Simulation summary

Ba2TiNbO6 (P4/mmm), neutral Ti interstitial, 30-atom cell by optB88-vdW → near-Fermi-level density of states (DOS, window half-width ≈ 0.4 eV) 0.330 states/eV per atom
CaSc2Zn9 (C2/m), neutral Zn-on-Sc antisite (ZnSc), supercell of 36 atoms by HSE06 → near-Fermi-level density of states (DOS, window half-width ≈ 0.4 eV) 0.358 states/eV per atom
Ta3NbV6Si6 (Amm2) by HSE12s → near-Fermi-level density of states (DOS, window half-width ≈ 0.4 eV) 0.428 states/eV per atom
Ta2TiSi3C6 (P3m1) by r2SCAN+D3(BJ)-ATM → near-Fermi-level density of states (DOS, window half-width ≈ 0.4 eV) 0.289 states/eV per atom
Ba2TaAs3 (Cmcm) by r2SCAN → near-Fermi-level density of states (DOS, window half-width ≈ 0.4 eV) 0.244 states/eV per atom
PdAl3 (P2_1/m), Zn substituting for Al (ZnAl) (3-fold site), sublattice concentration 1/36 by HISS → near-Fermi-level density of states (DOS, window half-width ≈ 0.4 eV) 0.199 states/eV per atom
Ta6MoC7 (C2/m), neutral Ta vacancy (site 1 of 3), 42-atom cell by r2SCAN → near-Fermi-level density of states (DOS, window half-width ≈ 0.4 eV) 0.279 states/eV per atom
LaAgZn2 (Fm-3m), neutral Zn vacancy, 32-atom cell by r2SCAN+rVV10+SOC → near-Fermi-level density of states (DOS, window half-width ≈ 0.4 eV) 0.491 states/eV per atom
IrRh2Co3Ni2 (C2/m) by LDA → near-Fermi-level density of states (DOS, window half-width ≈ 0.4 eV) 1.531 states/eV per atom, spin polarization ratio near the Fermi energy -24.32 %, largest on-site spin moment 1.472 μ_B
Sn4Ge3 (P1) by r2SCAN+D3(BJ) → near-Fermi-level density of states (DOS, window half-width ≈ 0.4 eV) 0.080 states/eV per atom
CaCoPdGe2 (I-4m2), neutral Ge-on-Pd antisite (GePd), supercell of 25 atoms by HSE12 → near-Fermi-level density of states (DOS, window half-width ≈ 0.4 eV) 0.280 states/eV per atom, spin polarization ratio near the Fermi energy 4.01 %, net spin magnetic moment per cell 9.14 μ_B, largest on-site spin moment 1.920 μ_B
GeSi8C3 (Pmm2), neutral Si monovacancy (VSi) (site 2 of 5), supercell of 48 atoms by AM05 → near-Fermi-level density of states (DOS, window half-width ≈ 0.4 eV) 0.187 states/eV per atom
C15 NbCr2 (Fd-3m), Cu substituting for Nb, 1 in 8 by PBEsol → near-Fermi-level density of states (DOS, window half-width ≈ 0.4 eV) 0.923 states/eV per atom
VNbO4 (P-421m) by PBEsol → near-Fermi-level density of states (DOS, window half-width ≈ 0.4 eV) 0.380 states/eV per atom, spin polarization ratio near the Fermi energy 77.44 %, largest on-site spin moment 1.613 μ_B
Pt3Se4Te2 (R3), As substituting for Te (AsTe) (site 2 of 2), sublattice concentration 1/8 by TM → near-Fermi-level density of states (DOS, window half-width ≈ 0.4 eV) 0.284 states/eV per atom
Y2PdAs2 (P63mc) by r2SCAN+rVV10 → near-Fermi-level density of states (DOS, window half-width ≈ 0.4 eV) 0.186 states/eV per atom
Hf2NiCu3Al2 (P3m1) by vdW-DF3-opt2 → near-Fermi-level density of states (DOS, window half-width ≈ 0.4 eV) 0.443 states/eV per atom
Ti4AuSiN2 (P-6m2), neutral Au self-interstitial (Au_i), supercell of 32 atoms by SOGGA → near-Fermi-level density of states (DOS, window half-width ≈ 0.4 eV) 0.536 states/eV per atom
Zr5Te6 (P-3m1), K substituting for Zr (KZr) (site 1 of 4), sublattice concentration 1/15 by HSE06 → near-Fermi-level density of states (DOS, window half-width ≈ 0.4 eV) 0.489 states/eV per atom
Ca2Cu7Al3 (P2/m) by LDA → near-Fermi-level density of states (DOS, window half-width ≈ 0.4 eV) 0.435 states/eV per atom
Sc3Au3ZnSn2 (Amm2) by vdW-DF3-opt2 → near-Fermi-level density of states (DOS, window half-width ≈ 0.4 eV) 0.450 states/eV per atom
CaRh4P3 (P4/mmm), neutral Rh monovacancy (VRh), supercell of 32 atoms by SCAN → near-Fermi-level density of states (DOS, window half-width ≈ 0.4 eV) 0.367 states/eV per atom
Zr2C (P-3m1), Ti substituting for Zr (TiZr), 5.56% Ti doping by r2SCAN → near-Fermi-level density of states (DOS, window half-width ≈ 0.4 eV) 0.744 states/eV per atom
TiTaSn4 (I4/mcm) by rev-vdW-DF2 → near-Fermi-level density of states (DOS, window half-width ≈ 0.4 eV) 0.678 states/eV per atom